First-principles data

formula & symmetry & case & method & remark & principal ⁷⁷Se hyperfine value (smallest in size) [MHz] & principal ⁷⁷Se hyperfine value (middle in size) [MHz] & principal ⁷⁷Se hyperfine value (largest in size) [MHz] \\
\hline
diamond cubic Si & Fd-3m & Bi on Si's site next to Se on Si's site, charge 0, spin 1/2, about C3v symmetry, nucleus: Se with 3 Si at 2.42 to 2.44 Å and 1 Bi at 3.16 Å, part of the defect, 2.42 Å from the atom with the most spin & HSE & probably depends on the cell's size; the isotropic part lacks core polarization; in a test radical the isotropic part was over 25% off the all-electron value & 849 & 849 & 916 \\
beta-Si3N4 & P63/m & Se on N's site, charge -2, spin 1/2, on the N site with 3 Si at a mean 1.74 Å, about C1 symmetry, nucleus: Se with 3 Si at 2.33 to 2.75 Å, part of the defect, 2.33 Å from the atom with the most spin & HSE & this charge is never the stable one; the isotropic part lacks core polarization; in a test radical the isotropic part was over 25% off the all-electron value & -79.1 & -85.1 & 162 \\